First-principles data

formula  system  method  remark  H–O separation at the saddle point for the bond that forms [Å]  O–Si separation at the saddle point for the bond that forms [Å]  dTS(O–H) of the bond cleaved in the reaction [Å]  dTS(O–Si) of the bond cleaved in the reaction [Å]  lower limit of the transition-state imaginary frequency [cm-1]
non-crystalline SiO2 with 4.1 surface OH groups per square nanometer  reaction C5H13O3Si* + H* → C5H14O3Si at a full inhibitor layer of trimethoxy(propyl)silane (bound by Si(nPr)(OMe)3 + H* → SiC5H13O2* + CH4O; 2.8 per nm²), in-plane cell area 1.45 nm²  r2SCAN+rVV10  one patch of a glass that a learned potential made; the slab has a lower form  1.07  2.01  1.38  1.81  318